Q: What does ωB97M-V//ωB97X-D3(BJ) give for the gas-phase ion-pair formation e⁻ + In(NMe2)2 → In(NMe2)⁻ + NMe2⁺ (rearranged) + e⁻ (remark: not checked against measurements)?
A: The thermodynamic threshold (T = 0 K) is 6.22 eV.

Q: What does r2SCAN-D4//ωB97X-D3(BJ) give for the gas-phase dissociative electron attachment e⁻ + MgCp(NHtBu) → MgCp + NHtBu⁻ (remark: not checked against measurements)?
A: The thermodynamic threshold (T = 0 K) is 2.43 eV.

Task: estimate the PBE0-D3(BJ)//ωB97X-D3(BJ) result for the gas-phase dissociative electron attachment e⁻ + ScCp2(SiH3) → ScCp2⁻ + SiH3 (remark: not checked against measurements; a ground state's spin is unsure).
Answer: thermodynamic threshold (T = 0 K) 2.34 eV

Q: What does ωB97M-V//ωB97X-D3(BJ) give for the gas-phase dissociative ionization e⁻ + WCl5(SMe) → WCl5 + SMe⁺ (rearranged) + 2 e⁻ (remark: not checked against measurements; far from the other functionals)?
A: The thermodynamic threshold (T = 0 K) is 8.99 eV.